DFT results

formula; symmetry; system; functional; remark; result
IrPTe; Pca21; -; SCAN+rVV10; doubtful: it includes the strain energy of another functional's geometry; energy of formation -0.61 eV/atom
Y2Se3; C2/m; -; r²SCAN; -; "lattice constant a 7.102 Å; lattice constant b 12.29 Å; lattice constant c 7.037 Å"
IrBiTe; P213; -; TASK; -; calculated band gap 0.78 eV
In4GaAs4Sb; I-4m2; (100) surface, 4.3 Å film; LDA; -; ionization energy 4.89 eV
Cd4ZnS4Se; R3m; -; LDA; -; hole mass (harmonic mean over directions) 0.217 m_e
Ca3Ag2F8; P2/m; -; r²SCAN; -; volume 18.1 Å³/atom
VPd2NiGe2; P-4m2; neutral Pd_V, 24-atom cell; r²SCAN+rVV10; -; "density of states within about 0.4 eV of the Fermi level 0.539 states/eV per atom; spin polarisation near the Fermi level -12.35 %; net spin moment of the cell 9.117 μB; largest spin moment on one atom 2.095 μB"
SrZrP2O8; P-1; S_O (site 7 of 8), 1 in 32; r²SCAN; doubtful: the cell isn't fully relaxed; substitution energy 3.73 eV
HfSb; P213; -; PET-OMat-S (machine-learned potential); -; volume 22.3 Å³/atom
Mg5ZnO6; P4/mmm; -; HSE06; -; "calculated widest gap near the Fermi level 4.731 eV; calculated gap between filled and empty levels 4.731 eV"
Cs2SrSn2S4; C2/m; In_Sn, 1 in 6; PBEsol; -; substitution energy 0.12 eV
Chevrel-type Mo6CdS8; -; -; r²SCAN+D3(BJ); -; density of states within about 0.4 eV of the Fermi level 0.508 states/eV per atom